Simulation summary

Calculations on BCl3 adsorbed on dehydrated a-SiO<sub>2</sub> (1.4 free OH nm⁻², strained and exposed Si) (cell footprint 1.45 nm²) with ωB97M-V//r2SCAN+rVV10 (remark: not checked against measurements; one patch of a glass that a learned potential made; the slab has a lower form) yield a non-dissociative adsorption energy (negative if bound) of -0.67 eV. With optB88-vdW//r2SCAN+rVV10, we obtain for H2 adsorbed on a full inhibitor layer of aniline (bound by aniline → C6H6N* + ½ H2; 4.5 per nm²) on pristine TiN(100) (cell footprint 1.78 nm²) (remark: r2SCAN+rVV10 missed its lab check on layers' densities and losses) a non-dissociative adsorption energy (negative if bound) of -0.20 eV. With rev-vdW-DF2//r2SCAN+rVV10, we obtain for MoCl5 adsorbed on a full inhibitor layer of methanethiol (bound by MeSH + OH* → CH3S* + H2O; 4.5 per nm²), less one molecule per cell, on amorphous Al<sub>2</sub>O<sub>3</sub> with 7.2 OH per 100 Å² of surface (cell footprint 1.11 nm²) (remark: not checked against measurements; includes a rearrangement of the surface; one patch of a glass that a learned potential made; the slab has a lower form) a non-dissociative adsorption energy (negative if bound) of -1.53 eV. With rev-vdW-DF2//r2SCAN+rVV10, we obtain for MoCl5 adsorbed on a full inhibitor layer of tris(dimethylamino)(methyl)silane (bound by SiMe(NMe2)3 → SiC5H15N2* + C2H6N*; 1.3 per nm²), less one molecule per cell, on clean W(110) (cell footprint 1.48 nm²) (remark: not checked against measurements) a non-dissociative adsorption energy (negative if bound) of -6.39 eV. Calculations on 1,2,4-triazole adsorbed on amorphous HfO<sub>2</sub> with 6.7 OH per 100 Å² of surface (cell footprint 1.19 nm²) with optB88-vdW//r2SCAN+rVV10 (remark: not checked against measurements; one patch of a glass that a learned potential made) yield a non-dissociative adsorption energy (negative if bound) of -1.49 eV. Calculations on bis(ethylcyclopentadienyl)ruthenium adsorbed on a full inhibitor layer of diethyl disulfide (bound by Et2S2 → 2 C2H5S*; 2.5 per nm²), less one molecule per cell, on clean Ru(0001) (cell footprint 1.57 nm²) with r2SCAN+rVV10 (remark: not checked against measurements) yield a non-dissociative adsorption energy (negative if bound) of -1.31 eV. With rev-vdW-DF2//r2SCAN+rVV10, we obtain for MoO2Cl2 adsorbed on a full inhibitor layer of 1,2-ethanedithiol (bound by ethanedithiol + NH2* → C2H5S2* + NH3; 3.4 per nm²), less one molecule per cell, on a-Si<sub>3</sub>N<sub>4</sub> with 4.3 NH<sub>2</sub>/nm² and 4.3 NH/nm² (cell footprint 1.16 nm²) (remark: not checked against measurements; one patch of a glass that a learned potential made; the reference layer relaxed to a lower form; the slab has a lower form) a non-dissociative adsorption energy (negative if bound) of -0.68 eV. With ωB97M-V//r2SCAN+rVV10, we obtain for bis(ethylcyclopentadienyl)ruthenium adsorbed on hydroxylated m-ZrO<sub>2</sub>(-111) slab carrying 4.5 bridging OH per nm² (cell footprint 1.33 nm²) (remark: not checked against measurements) a non-dissociative adsorption energy (negative if bound) of -1.19 eV. Calculations on MoCl5 adsorbed on a full inhibitor layer of 1-hexyne (bound by BuCCH → C6H9* + ½ H2; 5.9 per nm²), less one molecule per cell, on bare Mo(110) (1.54 nm² cell) with r2SCAN+rVV10 (remark: not checked against measurements; it binds more strongly between the inhibitors; the adsorbed precursor is ionized, so this holds only at about one per cell) yield a non-dissociative adsorption energy (negative if bound) of -1.40 eV. Calculations on tricarbonyl(trimethylenemethane)ruthenium adsorbed on a full inhibitor layer of aniline (bound by aniline → C6H6N* + ½ H2; 5.4 per nm²), less one molecule per cell, on clean Cu(111) (cell footprint 1.48 nm²) with r2SCAN+rVV10 (remark: not checked against measurements) yield a non-dissociative adsorption energy (negative if bound) of -0.47 eV. Calculations on bis(ethylcyclopentadienyl)ruthenium adsorbed on a full inhibitor layer of bis(dimethylamino)dimethylsilane (bound by SiMe2(NMe2)2 + H* → SiC4H12N* + C2H7N; 3.1 per nm²), less one molecule per cell, on amorphous Ta<sub>2</sub>O<sub>5</sub> with 4.7 OH per 100 Å² of surface (cell footprint 1.27 nm²) with ωB97M-V//r2SCAN+rVV10 (remark: not checked against measurements; one patch of a glass that a learned potential made; the slab has a lower form) yield a non-dissociative adsorption energy (negative if bound) of -0.85 eV.